## scandium indium selenide Sc3InSe4 in C2/m, ISPIN = 1
r²SCAN+rVV10 results
mass density: 5.07 g/cm³
E_coh per atom: 4.98 eV/atom
N(E_F): 0.342 per eV per atom

## tantalum nickel boride TaNiB in Pnma
PBEsol results
mass density: 12.92 g/cm³
decomposition energy (negative if stable): -29 meV per atom
N(E_F): 0.09 per eV per atom